First-principles data

compound & symmetry & case & method & result \\
\hline
hexagonal intermetallic SrPd$_{2}$In & P6$_{3}$/mmc & neutral argon at an interstitial site (Ar$_\text{i}$), calculated in a cell of 32 atoms & HSE12 & density of states N(E) averaged over approximately E$_{F}$ ± 0.4 eV 0.349 states/eV per atom \\
rhombohedral intermetallic Sc$_{4}$Pd$_{2}$NiZn & R$\bar{3}$m & neutral scandium-on-zinc antisite defect (ScZn), calculated in a cell of 32 atoms & DFT (PBEsol) & density of states N(E) averaged over approximately E$_{F}$ ± 0.4 eV 0.876 states/eV per atom \\
tetragonal BaLaCo$_{2}$O$_{5}$ (barium lanthanum cobalt oxide) & P4/mmm & - & DFT (PBEsol) & density of states N(E) averaged over approximately E$_{F}$ ± 0.4 eV 0.764 states/eV per atom; spin polarization near E$_{F}$ -52.21 %; maximum site-projected spin moment 1.472 μB \\
4Ha-tantalum diselenide & - & antimony incorporated on the tantalum sublattice (SbTa) (site 1 of 3), 1 of 12 replaced & HSE06+D3(BJ) & density of states N(E) averaged over approximately E$_{F}$ ± 0.4 eV 0.508 states/eV per atom \\
tetragonal intermetallic SrGa$_{2}$Al$_{6}$ & P4/mmm & germanium incorporated on the aluminum sublattice (GeAl) (site 2 of 3), 1 of 24 replaced & HISS+SOC & density of states N(E) averaged over approximately E$_{F}$ ± 0.4 eV 0.351 states/eV per atom \\
Sr3Sn5 & Cmcm & In substituting for Sn (11-fold site), 1 in 20 & DFT (PBEsol) & density of states N(E) averaged over approximately E$_{F}$ ± 0.4 eV 0.418 states/eV per atom \\
rhombohedral Ti$_{2}$AlC (titanium aluminum carbide) & R3m & zirconium incorporated on the titanium sublattice (ZrTi) (site 1 of 2), 1 of 14 replaced & DFT-LDA & density of states N(E) averaged over approximately E$_{F}$ ± 0.4 eV 0.464 states/eV per atom \\
orthorhombic intermetallic Mn$_{2}$FePd$_{3}$Ni$_{6}$ & Amm2 & neutral vacancy on the nickel sublattice (VNi) (next to 2 Fe, 2 Mn, 4 Ni and 4 Pd), calculated in a cell of 24 atoms & r²SCAN+rVV10 & density of states N(E) averaged over approximately E$_{F}$ ± 0.4 eV 0.586 states/eV per atom; spin polarization near E$_{F}$ -48.90 %; net spin magnetization integrated over the cell 31.25 μB; maximum site-projected spin moment 3.936 μB \\
Y3Pd12Bi & P4/mmm & - & mBEEF & density of states N(E) averaged over approximately E$_{F}$ ± 0.4 eV 0.445 states/eV per atom \\
trigonal intermetallic HfPdNiAl & P$\bar{3}$m1 & - & HISS & density of states N(E) averaged over approximately E$_{F}$ ± 0.4 eV 0.377 states/eV per atom \\
tetragonal intermetallic TaVRh$_{6}$ & P4/mmm & neutral vanadium-on-tantalum antisite defect, calculated in a cell of 32 atoms & HSE06 hybrid DFT & density of states N(E) averaged over approximately E$_{F}$ ± 0.4 eV 0.407 states/eV per atom \\
tetragonal dihafnium silicide (Hf$_{2}$Si) & I4/mcm & gallium incorporated on the hafnium sublattice (GaHf), 1 of 16 replaced & DFT (PBEsol) & density of states N(E) averaged over approximately E$_{F}$ ± 0.4 eV 0.524 states/eV per atom \\
Mo8Ru & I4/mmm & neutral Ru-on-Mo antisite (next to 8 Mo), 27-atom cell & r2SCAN meta-GGA & density of states N(E) averaged over approximately E$_{F}$ ± 0.4 eV 0.862 states/eV per atom \\
rhombohedral Pd$_{3}$Se$_{4}$ (palladium selenide) & R$\bar{3}$m & phosphorus incorporated on the selenium sublattice (PSe) (site 1 of 2), 1 of 16 replaced & r²SCAN+D3(BJ) & density of states N(E) averaged over approximately E$_{F}$ ± 0.4 eV 0.407 states/eV per atom \\
tetragonal intermetallic MnPtCu$_{2}$ & I4/mmm & gallium incorporated on the copper sublattice (GaCu), with 6.25% gallium & HSE06 hybrid DFT & density of states N(E) averaged over approximately E$_{F}$ ± 0.4 eV 0.264 states/eV per atom; spin polarization near E$_{F}$ -16.66 %; net spin magnetization integrated over the cell 35.86 μB; maximum site-projected spin moment 4.357 μB \\
rhombohedral intermetallic Be$_{17}$Zr$_{2}$ & R$\bar{3}$m & sodium incorporated on the zirconium sublattice (NaZr), 1 of 4 replaced & r²SCAN+rVV10 & density of states N(E) averaged over approximately E$_{F}$ ± 0.4 eV 0.167 states/eV per atom \\
rhombohedral intermetallic SrNiCu$_{2}$Ga$_{4}$ & R$\bar{3}$m & cobalt incorporated on the nickel sublattice (CoNi), 1 of 4 replaced & DFT (PBEsol) & density of states N(E) averaged over approximately E$_{F}$ ± 0.4 eV 0.387 states/eV per atom \\
tetragonal intermetallic Mg$_{8}$LaAg$_{4}$ & I4/mmm & - & SCAN & density of states N(E) averaged over approximately E$_{F}$ ± 0.4 eV 0.502 states/eV per atom \\
tetragonal intermetallic Cu$_{3}$In & I4/mmm & - & r2SCAN meta-GGA & density of states N(E) averaged over approximately E$_{F}$ ± 0.4 eV 0.270 states/eV per atom \\
cubic MgRuCoSi (magnesium ruthenium cobalt silicide) & F$\bar{4}$3m & - & DFT (PBEsol) & density of states N(E) averaged over approximately E$_{F}$ ± 0.4 eV 0.674 states/eV per atom \\
hexagonal intermetallic Ti$_{5}$Sn$_{3}$ & P6$_{3}$/mcm & aluminum incorporated on the tin sublattice (AlSn), 1 of 12 replaced & r2SCAN meta-GGA & density of states N(E) averaged over approximately E$_{F}$ ± 0.4 eV 0.812 states/eV per atom \\
monoclinic Zr$_{6}$N$_{5}$ (zirconium nitride) & C2/m & - & HSE12s & density of states N(E) averaged over approximately E$_{F}$ ± 0.4 eV 0.328 states/eV per atom \\
monoclinic intermetallic Ru$_{2}$RhCo$_{2}$Al$_{5}$ & Pm & - & v2-sregTM & density of states N(E) averaged over approximately E$_{F}$ ± 0.4 eV 0.437 states/eV per atom \\
tetragonal BaPd$_{4}$SnP$_{2}$ (barium palladium tin phosphide) & P4/mmm & - & r2SCAN meta-GGA & density of states N(E) averaged over approximately E$_{F}$ ± 0.4 eV 0.539 states/eV per atom \\